Calculated properties

Formula	Space group	System	Theory	Remark	Change in total supercell magnetisation on introducing a vacancy [Bohr magnetons]
cubic Hf4Pt4InSn3	P-43m, #215	neutral Sn vacancy (V_Sn)	DFT (r2SCAN)	-	0.00
Ba2MgZnAs2F2	P-4m2	neutral Zn vacancy	DFT (r2SCAN)	-	0.00
LiThBiTe	P-3m1	neutral Te vacancy	r²SCAN+D4	-	0.00
orthorhombic CaRhAs	Pnma, #62	neutral Ca vacancy (V_Ca)	DFT (r2SCAN)	-	0.00
tetragonal TlAgMgCdSe4	I-4, #82	neutral Tl vacancy (V_Tl)	DFT (r2SCAN)	-	1
monoclinic MgHgIn4Se8	Pm, #6	neutral In vacancy (V_In)	r²SCAN+rVV10	-	0.00
tetragonal Fe5Pt4	I4/mmm, #139	neutral Fe vacancy (V_Fe)	DFT (r2SCAN)	-	-2.46
monoclinic Sr8Bi3AsTe2	C2, #5	neutral Te vacancy (V_Te)	r²SCAN+rVV10	-	0.00
orthorhombic V2SiO5	Fddd, #70	neutral Si vacancy (Vac_Si)	r²SCAN+U	-	0.00
rhombohedral Pt4Sc3InO14	R-3m, #166	neutral O vacancy (V_O)	DFT (r2SCAN)	-	0.00
cubic double perovskite strontium aluminum niobate	-	neutral O vacancy (V_O)	hybrid DFT (HSE06)	-	0.00
tetragonal Sr4AcAsSe4	P4/nmm, #129	neutral Se vacancy (V_Se)	r²SCAN+rVV10	unsure	0.00
rhombohedral ErHfN2	R-3m, #166	neutral N vacancy (V_N)	DFT (r2SCAN)	4f moments left out	0.00
trigonal molybdenum sulfide selenide	P-3m1, #164	neutral Se vacancy (V_Se)	r²SCAN+rVV10	-	0.00
Hf4Zr16O37S	P1	neutral Zr vacancy	DFT (r2SCAN)	-	0.00
FeRhAl2	I4/mmm	neutral Fe vacancy	DFT (r2SCAN)	-	2.13
gamma-indium monoselenide	-	neutral Se vacancy (V_Se)	r²SCAN+rVV10	-	0.00
AlAsO4	Cmmm	neutral O vacancy	DFT (r2SCAN)	-	0.00
double perovskite Sr2AlTaO6	Fm-3m	neutral O vacancy	DFT (r2SCAN)	-	0.00
Be2GeTe4	I-42m	neutral Ge vacancy	r²SCAN+rVV10	-	0.00
triclinic LiMn2(PO4)2·2H2O	P1, #1	neutral O vacancy (V_O)	r²SCAN+U	-	0.00
trigonal lithium zirconium nitride	P-3m1, #164	neutral N vacancy (V_N)	r²SCAN+D4	-	0.00
rhombohedral Ca3B2N4	R-3m, #166	neutral N vacancy (V_N)	DFT (r2SCAN)	-	1
ScAl	P4mm	neutral Sc vacancy	DFT (r2SCAN)	-	0.33